| Formula | Case | Method | Remark | Result |
|---|---|---|---|---|
| SnMoSe4 | sheet, +2.4% uniaxial strain in its plane, at right angles to a shortest lattice vector | GGA-PBE | doubtful | strain energy E$_{s}$ 3.016 meV/atom |
| 211 MAX phase V$_{2}$AlC | -1% biaxial strain parallel to (0001) | PET-OMAD-S (machine-learned potential) | - | strain energy E$_{s}$ 2.526 meV/atom; average in-plane stress (tensile positive) -3.534 GPa |